DFT results

With r²SCAN+rVV10, we obtain for polar orthorhombic ZrO₂ (space group 29) with a cation-site Sn fraction of 6.25% ((111) film at 0% biaxial strain, one quasi-random Zr30Sn2O64 cell, uniform polarization reversal through the tetragonal structure) (remark: this method missed its lab check; real films switch at far lower fields) a theoretical intrinsic coercivity from the steepest slope of the polarization-reversal path, forward of 10.6 MV/cm and an intrinsic switching field from the maximum slope of the energy path, backward of 10.2 MV/cm.

With r²SCAN+rVV10, we obtain for polar orthorhombic Hf₀.₅Zr₀.₅O₂ (space group 29) with cation-site Sr at 3.12% and compensating O vacancies on 1.56% of the O sublattice ((001) film at 0% biaxial strain, one quasi-random Zr16Hf15SrO63 cell, uniform polarization reversal with the polar and spacer layers swapping roles) (remark: this method missed its lab check; real films switch at far lower fields) a theoretical intrinsic coercivity from the steepest slope of the polarization-reversal path, forward of 11.3 MV/cm and an intrinsic switching field from the maximum slope of the energy path, backward of 10.0 MV/cm.

Calculations on Hf₀.₅Zr₀.₅O₂ in space group Pca2₁ (No. 29) ((011) film at +2% biaxial strain, one quasi-random Hf16Zr16O64 cell, uniform polarization reversal through the tetragonal structure) with LDA (remark: the same calculation in r2SCAN+rVV10 missed its lab check; the tetragonal structure is distorted; real films switch at far lower fields) yield a theoretical intrinsic coercivity from the steepest slope of the polarization-reversal path, forward of 14.7 MV/cm and an intrinsic switching field from the maximum slope of the energy path, backward of 14.2 MV/cm.

With r²SCAN+rVV10, we obtain for polar o-HfO₂ co-doped on the cation sublattice with Al (6.25%) and Ta (6.25%) ((001) film at 0% biaxial strain, one quasi-random Hf28Al2Ta2O64 cell, uniform polarization reversal with oxygen crossing the cation planes, through Pbcm) (remark: this method missed its lab check; real films switch at far lower fields) a theoretical intrinsic coercivity from the steepest slope of the polarization-reversal path, forward of 16.5 MV/cm and an intrinsic switching field from the maximum slope of the energy path, backward of 16.6 MV/cm.

Calculations on polar orthorhombic (Pca21) ZrO2 ((011) film at +2% biaxial strain, uniform polarization reversal through the tetragonal structure) with r²SCAN+rVV10 (remark: this method missed its lab check; real films switch at far lower fields) yield a theoretical intrinsic coercivity from the steepest slope of the polarization-reversal path, forward of 10.1 MV/cm and an intrinsic switching field from the maximum slope of the energy path, backward of 10.2 MV/cm.

Calculations on polar orthorhombic Hf₀.₅Zr₀.₅O₂ (space group 29) with a cation-site Ce fraction of 12.5% ((001) film at 0% biaxial strain, one quasi-random Hf14Zr14Ce4O64 cell, uniform polarization reversal with the polar and spacer layers swapping roles) with r2SCAN (remark: the same calculation in r2SCAN+rVV10 missed its lab check; real films switch at far lower fields) yield a theoretical intrinsic coercivity from the steepest slope of the polarization-reversal path, forward of 10.2 MV/cm and an intrinsic switching field from the maximum slope of the energy path, backward of 8.7 MV/cm.

Calculations on polar orthorhombic HfO₂ (space group 29) with cation-site Ba at 6.25% and compensating O vacancies on 3.12% of the O sublattice ((001) film at +2% biaxial strain, one quasi-random Hf30Ba2O62 cell, uniform polarization reversal with oxygen crossing the cation planes, through Pbcm) with LDA (remark: the same calculation in r2SCAN+rVV10 missed its lab check; real films switch at far lower fields) yield a theoretical intrinsic coercivity from the steepest slope of the polarization-reversal path, forward of 17.4 MV/cm and an intrinsic switching field from the maximum slope of the energy path, backward of 17.4 MV/cm.

Calculations on polar o-Hf₀.₅Zr₀.₅O₂ co-doped on the cation sublattice with Ge (3.12%) and Ti (3.12%) (stress-free, one quasi-random Hf15Zr15GeTiO64 cell, uniform polarization reversal through the tetragonal structure) with r²SCAN+rVV10 (remark: this method missed its lab check; real films switch at far lower fields) yield a theoretical intrinsic coercivity from the steepest slope of the polarization-reversal path, forward of 9.1 MV/cm and an intrinsic switching field from the maximum slope of the energy path, backward of 11.5 MV/cm.

Calculations on polar o-HfO₂ co-doped on the cation sublattice with Si (3.12%) and Ce (3.12%) (stress-free, one quasi-random Hf30SiCeO64 cell, uniform polarization reversal through the tetragonal structure) with LDA (remark: the same calculation in r2SCAN+rVV10 missed its lab check; the tetragonal structure is distorted; real films switch at far lower fields) yield a theoretical intrinsic coercivity from the steepest slope of the polarization-reversal path, forward of 15.3 MV/cm and an intrinsic switching field from the maximum slope of the energy path, backward of 14.2 MV/cm.

Calculations on GaN (wurtzite), Ca content 16.7% and Hf content 16.7% of cation sites ((0001) film at +2% biaxial strain, one quasi-random Ga32Ca8Hf8N48 cell, uniform polarization reversal through the layered hexagonal structure) with r2SCAN (remark: the same calculation in r2SCAN+rVV10 missed its lab check; real films switch at far lower fields) yield a theoretical intrinsic coercivity from the steepest slope of the polarization-reversal path, forward of 21.9 MV/cm and an intrinsic switching field from the maximum slope of the energy path, backward of 21.9 MV/cm.

Calculations on polar orthorhombic (Pca21) HfO2 with La on 6.25% of the cation sites and compensating vacancies on 1.56% of the O sites ((111) film at +1% biaxial strain, one quasi-random Hf30La2O63 cell, uniform polarization reversal with the polar and spacer layers swapping roles) with r2SCAN (remark: the same calculation in r2SCAN+rVV10 missed its lab check; real films switch at far lower fields) yield a theoretical intrinsic coercivity from the steepest slope of the polarization-reversal path, forward of 11.8 MV/cm and an intrinsic switching field from the maximum slope of the energy path, backward of 10.3 MV/cm.

Calculations on polar orthorhombic HfO₂ (space group 29) with cation-site Sc at 12.5% and compensating O vacancies on 3.12% of the O sublattice ((001) film at +2% biaxial strain, one quasi-random Hf28Sc4O62 cell, uniform polarization reversal through the tetragonal structure) with LDA (remark: the same calculation in r2SCAN+rVV10 missed its lab check; the tetragonal structure is distorted; real films switch at far lower fields) yield a theoretical intrinsic coercivity from the steepest slope of the polarization-reversal path, forward of 27.5 MV/cm and an intrinsic switching field from the maximum slope of the energy path, backward of 11.4 MV/cm.

Calculations on ZnO (wurtzite), Li content 8.33% and Sc content 8.33% of cation sites (stress-free, one quasi-random Zn40Li4Sc4O48 cell, uniform polarization reversal through the layered hexagonal structure) with PBEsol (remark: the same calculation in r2SCAN+rVV10 missed its lab check; real films switch at far lower fields) yield a theoretical intrinsic coercivity from the steepest slope of the polarization-reversal path, forward of 10.9 MV/cm and an intrinsic switching field from the maximum slope of the energy path, backward of 9.8 MV/cm.

With LDA, we obtain for wurtzite AlN with Mg on 8.33% of the cation sites and Ti on 8.33% of the cation sites ((0001) film at +2% biaxial strain, one quasi-random Al40Mg4Ti4N48 cell, uniform polarization reversal through the layered hexagonal structure) (remark: the same calculation in r2SCAN+rVV10 missed its lab check; real films switch at far lower fields) a theoretical intrinsic coercivity from the steepest slope of the polarization-reversal path, forward of 17.5 MV/cm and an intrinsic switching field from the maximum slope of the energy path, backward of 16.5 MV/cm.

With PBEsol, we obtain for wurtzite GaN with Be on 4.17% of the cation sites and Si on 4.17% of the cation sites (stress-free, one quasi-random Ga44Be2Si2N48 cell, uniform polarization reversal through the layered hexagonal structure) (remark: the same calculation in r2SCAN+rVV10 missed its lab check; real films switch at far lower fields) a theoretical intrinsic coercivity from the steepest slope of the polarization-reversal path, forward of 37.3 MV/cm and an intrinsic switching field from the maximum slope of the energy path, backward of 37.5 MV/cm.

With r²SCAN+rVV10, we obtain for polar orthorhombic HfO₂ (space group 29) with cation-site Tm at 12.5% and compensating O vacancies on 3.12% of the O sublattice (stress-free, one quasi-random Hf28Tm4O62 cell, uniform polarization reversal through the tetragonal structure) (remark: this method missed its lab check; real films switch at far lower fields) a theoretical intrinsic coercivity from the steepest slope of the polarization-reversal path, forward of 9.7 MV/cm and an intrinsic switching field from the maximum slope of the energy path, backward of 3.5 MV/cm.

With r²SCAN+rVV10, we obtain for polar o-ZrO₂ co-doped on the cation sublattice with La (6.25%) and Ta (6.25%) ((001) film at -2% biaxial strain, one quasi-random Zr28La2Ta2O64 cell, uniform polarization reversal through the tetragonal structure) (remark: this method missed its lab check; real films switch at far lower fields) a theoretical intrinsic coercivity from the steepest slope of the polarization-reversal path, forward of 8.0 MV/cm and an intrinsic switching field from the maximum slope of the energy path, backward of 8.8 MV/cm.

Calculations on wurtzite AlN in which Mg replaces 6.25% of the cations and 2.08% of the N sites are left vacant for charge compensation (stress-free, one quasi-random Al45Mg3N47 cell, uniform polarization reversal through the layered hexagonal structure) with PBEsol (remark: the same calculation in r2SCAN+rVV10 missed its lab check; real films switch at far lower fields) yield a theoretical intrinsic coercivity from the steepest slope of the polarization-reversal path, forward of 23.0 MV/cm and an intrinsic switching field from the maximum slope of the energy path, backward of 22.7 MV/cm.

With r²SCAN+rVV10, we obtain for S-for-anion substituted Pca21 ZrO₂, 6.25% of the anion sites (stress-free, Zr32O60S4 cell, uniform polarization reversal with the polar and spacer layers swapping roles) (remark: this method missed its lab check; real films switch at far lower fields) a theoretical intrinsic coercivity from the steepest slope of the polarization-reversal path, forward of 13.6 MV/cm and an intrinsic switching field from the maximum slope of the energy path, backward of 4.8 MV/cm.

With r²SCAN+rVV10, we obtain for AlN (wurtzite), Be content 16.7% and Sn content 16.7% of cation sites (stress-free, one quasi-random Al32Be8Sn8N48 cell, uniform polarization reversal through the layered hexagonal structure) (remark: this method missed its lab check; real films switch at far lower fields) a theoretical intrinsic coercivity from the steepest slope of the polarization-reversal path, forward of 28.6 MV/cm and an intrinsic switching field from the maximum slope of the energy path, backward of 27.8 MV/cm.

With PBEsol, we obtain for polar orthorhombic (Pca21) ZrO2 with Nd on 6.25% of the cation sites and compensating vacancies on 1.56% of the O sites ((111) film at -2% biaxial strain, one quasi-random Zr30Nd2O63 cell, uniform polarization reversal with oxygen crossing the cation planes, through Pbcm) (remark: the same calculation in r2SCAN+rVV10 missed its lab check; real films switch at far lower fields) a theoretical intrinsic coercivity from the steepest slope of the polarization-reversal path, forward of 13.1 MV/cm and an intrinsic switching field from the maximum slope of the energy path, backward of 13.2 MV/cm.

Calculations on polar orthorhombic Hf₀.₅Zr₀.₅O₂ (space group 29) with cation-site Er at 6.25% and compensating O vacancies on 1.56% of the O sublattice ((001) film at +2% biaxial strain, one quasi-random Hf15Zr15Er2O63 cell, uniform polarization reversal with oxygen crossing the cation planes, through Pbcm) with r²SCAN+rVV10 (remark: this method missed its lab check; real films switch at far lower fields) yield a theoretical intrinsic coercivity from the steepest slope of the polarization-reversal path, forward of 16.6 MV/cm and an intrinsic switching field from the maximum slope of the energy path, backward of 15.5 MV/cm.

Calculations on polar orthorhombic Hf₀.₅Zr₀.₅O₂ (space group 29) with cation-site Zn at 3.12% and compensating O vacancies on 1.56% of the O sublattice ((111) film at 0% biaxial strain, one quasi-random Zr16Hf15ZnO63 cell, uniform polarization reversal with the polar and spacer layers swapping roles) with r2SCAN (remark: the same calculation in r2SCAN+rVV10 missed its lab check; real films switch at far lower fields) yield a theoretical intrinsic coercivity from the steepest slope of the polarization-reversal path, forward of 11.4 MV/cm and an intrinsic switching field from the maximum slope of the energy path, backward of 9.8 MV/cm.

Calculations on polar orthorhombic HfO₂ (space group 29) with a cation-site Ce fraction of 12.5% ((111) film at -2% biaxial strain, one quasi-random Hf28Ce4O64 cell, uniform polarization reversal with oxygen crossing the cation planes, through Pbcm) with r2SCAN (remark: the same calculation in r2SCAN+rVV10 missed its lab check; real films switch at far lower fields) yield a theoretical intrinsic coercivity from the steepest slope of the polarization-reversal path, forward of 16.9 MV/cm and an intrinsic switching field from the maximum slope of the energy path, backward of 16.0 MV/cm.